First-principles data

Ti(OiPr)4 adsorbed on hydroxylated α-Al2O3(0001), with 15.3 bridging OH per nm², undissociated, 0.73 molecules/nm² by r2SCAN+rVV10 → shortest interfacial Ti-O bond, adsorbate Ti to substrate O 2.46 Å, minimum H-bond length, surface O-H···O (H···acceptor distance) 1.76 Å, largest change in Ti-O bond length on adsorption 0.045 Å, largest change in C-O bond length on adsorption 0.017 Å